Simulation summary

Formula, Space group, System, Theory, Remark, Result
NiTeO₂, R3̄m, "C at the O position, sublattice concentration 1/16", r2SCAN meta-GGA, -, density of states within about 0.4 eV of the Fermi level 0.222 states/eV per atom; spin polarisation near the Fermi level 2.05 %; net spin moment of the cell 2.254 μB; largest spin moment on one atom 1.632 μB
BaMg₂AuAg, I4mm, "Y at the Ba position, sublattice concentration 1/5", SG4, -, density of states within about 0.4 eV of the Fermi level 0.543 states/eV per atom
NbMo₂Si₆, C222, "Hf at the Mo position, sublattice concentration 1/8", GAM, "doubtful: the average over energy may be far from the value at the Fermi level itself, and can even change the other way", density of states within about 0.4 eV of the Fermi level 0.304 states/eV per atom
MgY₂In₉, P4/mmm, "neutral vacancy on the In sublattice (site 1 of 4), supercell size: 24 atoms", r²SCAN+SOC, -, density of states within about 0.4 eV of the Fermi level 0.421 states/eV per atom
Pd2CuAl3, P-3m1, "neutral Pd-on-Cu antisite, 36-atom cell", DFT (PBEsol), -, density of states within about 0.4 eV of the Fermi level 0.240 states/eV per atom
ScZrRh₂, Fm3̄m, "In at the Zr position, sublattice concentration 1/8", DFT (PBEsol), "doubtful: the average over energy may be far from the value at the Fermi level itself, and can even change the other way", density of states within about 0.4 eV of the Fermi level 0.729 states/eV per atom
Nb₄NiAs, P4/mcc, "neutral As-on-Ni antisite defect, supercell size: 24 atoms", OFR2, -, density of states within about 0.4 eV of the Fermi level 0.805 states/eV per atom
Y2PdAuAl4, Amm2, "neutral Y-on-Al antisite (5-fold site), 32-atom cell", MS-PBEl, -, density of states within about 0.4 eV of the Fermi level 0.352 states/eV per atom